Simulation summary

crystal  case  method  remark  result
amorphous sp²-bonded BN  one NH3 molecule, at one cell's bottleneck, in a ring of 6 B and 6 N atoms, centred 1.88 Å from the nearest atom of the undisturbed glass, closest contact H to N 1.82 Å, at the transition state  r²SCAN+rVV10  the glass is a bond-switching model; for the intact gas, which may also react with the glass; a lower path may be missing  7th highest harmonic eigenfrequency of the guest with the glass immobilised 760 1/cm; 8th highest harmonic eigenfrequency of the guest with the glass immobilised 680 1/cm; 9th highest harmonic eigenfrequency of the guest with the glass immobilised 540 1/cm; 10th highest harmonic eigenfrequency of the guest with the glass immobilised 410 1/cm; 11th highest harmonic eigenfrequency of the guest with the glass immobilised 370 1/cm
hydrogenated amorphous carbon with 36 atomic percent hydrogen (simulated as C$_{96}$H$_{54}$)  one CH4 molecule, guest at the transition state in a single cell's bottleneck, centred 1.65 Å from the closest atom of the undisturbed network, shortest nonbonded contact H···H = 1.74 Å  r²SCAN+rVV10  the glass is a bond-switching model  guest harm. vib. freq. (highest, glass fixed) 3390 1/cm; 2nd highest harmonic frequency of the guest (host atoms fixed) 3220 1/cm; 3rd highest guest harmonic frequency in the frozen-host approximation 3200 1/cm; 4th highest harmonic eigenfrequency of the guest with the glass immobilised 3070 1/cm; 5th highest harmonic eigenfrequency of the guest with the glass immobilised 1570 1/cm; 6th highest harmonic eigenfrequency of the guest with the glass immobilised 1560 1/cm
SiO$_{2}$ (amorphous, low density)  one He atom, lowest-energy interstitial site of one cell, centre 3.17 Å from the nearest pristine host atom, shortest contact with the host He···O 3.17 Å, static configuration  r²SCAN+rVV10  the glass is a bond-switching model  guest harm. vib. freq. (highest, glass fixed) 70 1/cm
porous carbon-doped oxide (SiCOH) with a methyl-to-silicon ratio of 2:3 (Si$_{27}$C$_{18}$O$_{45}$H$_{54}$ supercell)  one NH3 molecule, lowest-energy interstitial site of one cell, centre 2.67 Å from the nearest pristine host atom, shortest nonbonded contact H···H 2.64 Å, static configuration  r²SCAN+rVV10  the glass is a bond-switching model  guest harm. vib. freq. (highest, glass fixed) 3560 1/cm; 2nd highest harmonic frequency of the guest (host atoms fixed) 3540 1/cm; 3rd highest guest harmonic frequency in the frozen-host approximation 3430 1/cm; 4th highest harmonic eigenfrequency of the guest with the glass immobilised 1650 1/cm; 5th highest harmonic eigenfrequency of the guest with the glass immobilised 1640 1/cm; 6th highest harmonic eigenfrequency of the guest with the glass immobilised 1050 1/cm
Si$_{32}$C$_{16}$O$_{48}$H$_{32}$ supercell representing OSG (SiCOH) with one CH$_{2}$ bridge per three oxygen bridges  one triplet O2 molecule, lowest-energy interstitial site of one cell, centre 2.75 Å from the nearest pristine host atom, shortest contact with the host O···H 2.65 Å, static configuration  r²SCAN+rVV10  the glass is a bond-switching model; the search can miss sites where the gas takes an electron or reacts  guest harm. vib. freq. (highest, glass fixed) 1630 1/cm; 2nd highest harmonic frequency of the guest (host atoms fixed) 70 1/cm; 3rd highest guest harmonic frequency in the frozen-host approximation 60 1/cm; 4th highest harmonic eigenfrequency of the guest with the glass immobilised 50 1/cm; 5th highest harmonic eigenfrequency of the guest with the glass immobilised 40 1/cm; 6th highest harmonic eigenfrequency of the guest with the glass immobilised 30 1/cm
vitreous Si$_{4}$O$_{5}$N$_{2}$  one NH3 molecule, transition state, bottleneck of one cell, ring atoms: 8 Si, 4 N and 4 O, center to nearest atom of unperturbed glass: 1.95 Å, shortest contact: 2.32 Å for H–O  r²SCAN+rVV10  a learned potential made the glass  guest harm. vib. freq. (highest, glass fixed) 3590 1/cm; 2nd highest harmonic frequency of the guest (host atoms fixed) 3560 1/cm; 3rd highest guest harmonic frequency in the frozen-host approximation 3460 1/cm; 4th highest harmonic eigenfrequency of the guest with the glass immobilised 1640 1/cm; 5th highest harmonic eigenfrequency of the guest with the glass immobilised 1620 1/cm; 6th highest harmonic eigenfrequency of the guest with the glass immobilised 1170 1/cm
hydrogenated amorphous silicon carbide (SiC:H) with 42% H (modelled as Si40C44H60)  one NH3 molecule, at one cell's lowest site, centred 1.76 Å from the nearest atom of the undisturbed glass, closest contact H to H 1.82 Å, at rest  r²SCAN+rVV10  the glass is a bond-switching model  guest harm. vib. freq. (highest, glass fixed) 3460 1/cm; 2nd highest harmonic frequency of the guest (host atoms fixed) 3410 1/cm; 3rd highest guest harmonic frequency in the frozen-host approximation 3310 1/cm; 4th highest harmonic eigenfrequency of the guest with the glass immobilised 1600 1/cm; 5th highest harmonic eigenfrequency of the guest with the glass immobilised 1590 1/cm; 6th highest harmonic eigenfrequency of the guest with the glass immobilised 1310 1/cm
amorphous Nb2O5  one Ar atom, at one cell's bottleneck, in a ring of 7 Nb and 7 O atoms, centred 1.84 Å from the nearest atom of the undisturbed glass, closest contact Ar to O 2.46 Å, at the transition state  r²SCAN+rVV10  a learned potential made the glass; bonds of the glass change  guest harm. vib. freq. (highest, glass fixed) 290 1/cm; 2nd highest harmonic frequency of the guest (host atoms fixed) 150 1/cm
vitreous Al$_{2}$O$_{3}$  one H2 molecule, transition state at the bottleneck of one cell, ring of 4 Al and 4 O atoms, centered 1.73 Å from the nearest atom of the unperturbed glass, shortest H–Al distance 1.83 Å  r²SCAN+rVV10  a learned potential made the glass  guest harm. vib. freq. (highest, glass fixed) 4090 1/cm; 2nd highest harmonic frequency of the guest (host atoms fixed) 1340 1/cm; 3rd highest guest harmonic frequency in the frozen-host approximation 1250 1/cm; 4th highest harmonic eigenfrequency of the guest with the glass immobilised 1160 1/cm; 5th highest harmonic eigenfrequency of the guest with the glass immobilised 810 1/cm
amorphous SiOCN with 11% H (modelled as Si40O40N18C10H14)  one Ne atom, at one cell's lowest site, centred 2.68 Å from the nearest atom of the undisturbed glass, closest contact Ne to H 2.70 Å, at rest  r²SCAN+rVV10  the glass is a bond-switching model  guest harm. vib. freq. (highest, glass fixed) 60 1/cm; 2nd highest harmonic frequency of the guest (host atoms fixed) 40 1/cm; 3rd highest guest harmonic frequency in the frozen-host approximation 30 1/cm
phosphosilicate glass with one P to eight Si (modelled as Si32P4O74)  one He atom, at one cell's bottleneck, in a ring of 6 Si and 6 O atoms, centred 2.11 Å from the nearest atom of the undisturbed glass, closest contact He to O 2.29 Å, at the transition state  r²SCAN+rVV10  the glass is a bond-switching model  guest harm. vib. freq. (highest, glass fixed) 480 1/cm; 2nd highest harmonic frequency of the guest (host atoms fixed) 290 1/cm
borophosphosilicate glass (BPSG) with 3 B and 2 P atoms per 14 Si atoms (Si$_{28}$B$_{6}$P$_{4}$O$_{75}$ cell)  one NH3 molecule, lowest-energy interstitial site of one cell, centre 2.04 Å from the nearest pristine host atom, shortest contact with the host N···B 1.61 Å, static configuration  r²SCAN+rVV10  the glass is a bond-switching model  7th highest harmonic eigenfrequency of the guest with the glass immobilised 990 1/cm; 8th highest harmonic eigenfrequency of the guest with the glass immobilised 940 1/cm; 9th highest harmonic eigenfrequency of the guest with the glass immobilised 540 1/cm; 10th highest harmonic eigenfrequency of the guest with the glass immobilised 410 1/cm; 11th highest harmonic eigenfrequency of the guest with the glass immobilised 310 1/cm; 12th highest harmonic eigenfrequency of the guest with the glass immobilised 280 1/cm
fluorosilicate glass (SiOF) with 7% F (modelled as Si36F8O68)  one triplet O2 molecule, at one cell's bottleneck, in a ring of 11 Si and 11 O atoms, centred 2.22 Å from the nearest atom of the undisturbed glass, closest contact O to O 2.60 Å, at the transition state  r²SCAN+rVV10  the glass is a bond-switching model; the search can miss sites where the gas takes an electron or reacts  guest harm. vib. freq. (highest, glass fixed) 1630 1/cm; 2nd highest harmonic frequency of the guest (host atoms fixed) 240 1/cm; 3rd highest guest harmonic frequency in the frozen-host approximation 210 1/cm; 4th highest harmonic eigenfrequency of the guest with the glass immobilised 130 1/cm; 5th highest harmonic eigenfrequency of the guest with the glass immobilised 100 1/cm
vitreous HfSiO$_{4}$  one H2O molecule, at the transition state in the bottleneck of one simulation cell, centered 1.37 Å from the nearest atom of the unperturbed glass, shortest contact H···O 1.70 Å  r²SCAN+rVV10  a learned potential made the glass; bonds of the glass change; for the intact gas, which may also react with the glass; the barrier is only a lower bound for its path  7th highest harmonic eigenfrequency of the guest with the glass immobilised 400 1/cm; 8th highest harmonic eigenfrequency of the guest with the glass immobilised 330 1/cm
vitreous GeS$_{2}$  one Ar atom, lowest-energy interstitial site of one cell, centre 3.01 Å from the nearest pristine host atom, shortest contact with the host Ar···S 3.46 Å, static configuration  r²SCAN+rVV10  a learned potential made the glass  guest harm. vib. freq. (highest, glass fixed) 100 1/cm; 2nd highest harmonic frequency of the guest (host atoms fixed) 60 1/cm; 3rd highest guest harmonic frequency in the frozen-host approximation 50 1/cm
vitreous Al$_{2}$SiO$_{5}$  one He atom, lowest-energy interstitial site of one cell, centre 2.63 Å from the nearest pristine host atom, shortest contact with the host He···O 2.65 Å, static configuration  r²SCAN+rVV10  a learned potential made the glass  guest harm. vib. freq. (highest, glass fixed) 250 1/cm; 2nd highest harmonic frequency of the guest (host atoms fixed) 120 1/cm; 3rd highest guest harmonic frequency in the frozen-host approximation 60 1/cm
amorphous Ta2O5  one N2 molecule, at one cell's bottleneck, in a ring of 5 Ta and 5 O atoms, centred 1.58 Å from the nearest atom of the undisturbed glass, closest contact N to O 2.21 Å, at the transition state  r²SCAN+rVV10  a learned potential made the glass; bonds of the glass change  guest harm. vib. freq. (highest, glass fixed) 2420 1/cm; 2nd highest harmonic frequency of the guest (host atoms fixed) 410 1/cm; 3rd highest guest harmonic frequency in the frozen-host approximation 360 1/cm; 4th highest harmonic eigenfrequency of the guest with the glass immobilised 340 1/cm; 5th highest harmonic eigenfrequency of the guest with the glass immobilised 200 1/cm
amorphous SiBCN network in which 8% of the atoms are hydrogen (simulation cell Si$_{28}$B$_{24}$N$_{54}$C$_{8}$H$_{10}$)  one H2 molecule, lowest-energy interstitial site of one cell, centre 2.82 Å from the nearest pristine host atom, shortest nonbonded contact H···H 2.68 Å, static configuration  r²SCAN+rVV10  the glass is a bond-switching model; for the intact gas, which may also react with the glass  guest harm. vib. freq. (highest, glass fixed) 4310 1/cm; 2nd highest harmonic frequency of the guest (host atoms fixed) 350 1/cm; 3rd highest guest harmonic frequency in the frozen-host approximation 230 1/cm; 4th highest harmonic eigenfrequency of the guest with the glass immobilised 170 1/cm
hydrogenated amorphous silicon carbonitride (a-SiCN:H, 39 at.% H, Si$_{36}$N$_{22}$C$_{28}$H$_{54}$ cell)  one CH4 molecule, at the saddle point, passing through a ring of 12 Si, 5 C and 7 N at one cell's bottleneck, centered 1.4 Å from the nearest atom of the glass before gas insertion, closest approach H to H 1.85 Å  r²SCAN+rVV10  the glass is a bond-switching model  7th highest harmonic eigenfrequency of the guest with the glass immobilised 1360 1/cm; 8th highest harmonic eigenfrequency of the guest with the glass immobilised 1360 1/cm; 9th highest harmonic eigenfrequency of the guest with the glass immobilised 1340 1/cm; 10th highest harmonic eigenfrequency of the guest with the glass immobilised 670 1/cm; 11th highest harmonic eigenfrequency of the guest with the glass immobilised 470 1/cm; 12th highest harmonic eigenfrequency of the guest with the glass immobilised 370 1/cm
a-SiO$_{2}$ (1 OH per 6 Si, Si$_{36}$O$_{75}$H$_{6}$ supercell)  one CO molecule, saddle-point configuration at the bottleneck of a single glass model, ring made of 12 Si and 12 O, centered 0.5 Å from the nearest atom of the undeformed glass, closest gas–glass pair C–H at 2.50 Å  r²SCAN+rVV10  the glass is a bond-switching model; the top is approximate, as no saddle converged  guest harm. vib. freq. (highest, glass fixed) 2190 1/cm; 2nd highest harmonic frequency of the guest (host atoms fixed) 260 1/cm; 3rd highest guest harmonic frequency in the frozen-host approximation 200 1/cm; 4th highest harmonic eigenfrequency of the guest with the glass immobilised 130 1/cm; 5th highest harmonic eigenfrequency of the guest with the glass immobilised 60 1/cm
vitreous Si$_{2}$N$_{2}$O  one He atom, transition state, bottleneck of one cell, ring atoms: 6 Si, 4 N and 2 O, center to nearest atom of unperturbed glass: 1.88 Å, shortest contact: 2.02 Å for He–O  r²SCAN+rVV10  a learned potential made the glass  guest harm. vib. freq. (highest, glass fixed) 770 1/cm; 2nd highest harmonic frequency of the guest (host atoms fixed) 580 1/cm
hydrogen-free a-SiOC containing 9 at.% carbon (Si$_{42}$C$_{10}$O$_{64}$ cell)  one H2O molecule, lowest-energy interstitial site of one cell, centre 2.61 Å from the nearest pristine host atom, shortest contact with the host H···O 2.09 Å, static configuration  r²SCAN+rVV10  the glass is a bond-switching model; for the intact gas, which may also react with the glass  7th highest harmonic eigenfrequency of the guest with the glass immobilised 200 1/cm; 8th highest harmonic eigenfrequency of the guest with the glass immobilised 130 1/cm; 9th highest harmonic eigenfrequency of the guest with the glass immobilised 100 1/cm
hydrogenated amorphous silicon carbonitride (a-SiCN:H, 21 at.% H, Si$_{46}$N$_{32}$C$_{26}$H$_{28}$ cell)  one CH4 molecule, at the saddle point, passing through a ring of 7 Si, 5 C and 2 N at one cell's bottleneck, centered 1.33 Å from the nearest atom of the glass before gas insertion, closest approach H to H 1.50 Å  r²SCAN+rVV10  the glass is a bond-switching model; bonds of the glass change; for the intact gas, which may also react with the glass  13th highest harmonic eigenfrequency of the guest with the glass immobilised 350 1/cm; 14th highest harmonic eigenfrequency of the guest with the glass immobilised 270 1/cm
vitreous TiO$_{2}$  one Ar atom, saddle point at a single cell's diffusion bottleneck, in an Ti5O5 ring, centered 1.36 Å from the closest atom of the guest-free glass, closest contact d(Ar–O) = 2.40 Å  r²SCAN+rVV10  a learned potential made the glass  guest harm. vib. freq. (highest, glass fixed) 320 1/cm; 2nd highest harmonic frequency of the guest (host atoms fixed) 220 1/cm